Computed values

pristine Cu(111) compared with an amorphous Si$_{3}$N$_{4}$ surface carrying 4.3 NH$_{2}$ and 4.3 NH groups per nm², initial uptake of tetrakis(tert-butoxo)hafnium after the inhibitor pyridine (100 Pa; a full layer wherever it stays), precursor at 10 Pa; transition-state theory on rev-vdW-DF2//r2SCAN+rVV10 (no better than guessing on published processes) (remark: this method missed its lab check on sticking probabilities; first steps on ideal surfaces, not a film's selectivity; one patch of a glass that a learned potential made; the limits are for a further step that takes 1 s or no time; the slab has a lower form; this approach missed its lab check on selectivity; uptake on Cu(111) is rough); lower limit of log10 of the uptake rate on Cu(111) over that on Si3N4 (250 °C) -3.2; lower limit of log10 of the uptake rate on Cu(111) over that on Si3N4 (350 °C) -4.1; upper limit of log10 of the uptake rate on Cu(111) over that on Si3N4 (250 °C) -0.3; upper limit of log10 of the uptake rate on Cu(111) over that on Si3N4 (350 °C) 0.2